First-principles data

HSE06 predicts that Mg-site Mn (Mn_Mg) (next to 4 In and 8 Mg) in ordered Mg3In0.5Al0.5 (space group P4/mmm) (1 out of 24) has a density of states within about 0.4 eV of the Fermi level of 0.371 states/eV per atom, a spin polarisation near the Fermi level of -3.05 % and a largest spin moment on one atom of 4.577 μB. HSE06 predicts that Cu3AgZn2Si2S8 (space group P1) has a density of 4.068 g/cm³, a mean distance to the nearest neighbour of 2.214 Å, a lattice constant a of 6.224 Å, a lattice constant b of 6.596 Å, a lattice constant c of 7.378 Å and a mean distance from Cu to its 4 nearest neighbours of 2.335 Å. r2SCAN predicts that AgTeCl3F3 (space group Fmm2) has a density of states within about 0.4 eV of the Fermi level of 0.169 states/eV per atom. PBEsol predicts that a neutral Y-on-Zn antisite (Y_Zn) in YRuZn4 (space group F-43m) (24-site supercell) has a density of states within about 0.4 eV of the Fermi level of 0.378 states/eV per atom. As measured, PtS (P42/mmc) has a formation enthalpy of -82.5 kJ/mol (298 K). SCAN gives PtS (space group P4_2/m) (remark: doubtful: it includes the strain energy of another functional's geometry) a formation energy of -0.54 eV per atom. HISS gives Ca3PdAg2 (space group P4/mmm) a density of states within about 0.4 eV of the Fermi level of 0.452 states/eV per atom. mBEEF gives a (010) slab of RuRhPtAl3 (space group Amm2) (4.2 Å slab) a density of states within about 0.2 eV of the Fermi level of 0.543 states/eV per atom. r2SCAN gives a (110) slab of Cs2RuCl6 (space group Fm-3m) (14.3 Å slab) a largest spin moment on one atom of 1.462 μB. PBEsol predicts that a neutral native Zr interstitial (Zr_i) in YZrP2 (space group R-3m) (28-atom supercell, referenced to the pure elements) has a formation energy of 4.93 eV. HSE06 predicts that the (11-20) surface of In2Ga2AsSb3 (space group P3m1) (11.0 Å film) has a calculated smallest direct gap of 1.133 eV. PBEsol gives a (100) slab of TlAuI6 (space group C2/m) (14.7 Å slab) a calculated smallest direct gap of 0.583 eV. r²SCAN+D3(BJ) predicts that Hf2TaS5Te (space group P1) has a lattice constant a of 3.581 Å, a lattice constant b of 6.182 Å and a lattice constant c of 9.489 Å. PET-MAD-S 1.6 (machine-learned potential) predicts that ScZr3In3 (space group P63/m) has a bulk modulus of 70 GPa. PBEsol gives Pb2SnSeTe2 (space group P3m1) a calculated widest gap near the Fermi level of 0.249 eV and a calculated gap between filled and empty levels of 0.249 eV. HSE06+D3(BJ) predicts that WMo2ReSe8 (space group Pm) has a calculated band gap of 0.00 eV. PBEsol predicts that SrCa8Mg4 (space group I4/mmm) has a bulk modulus of 21 GPa.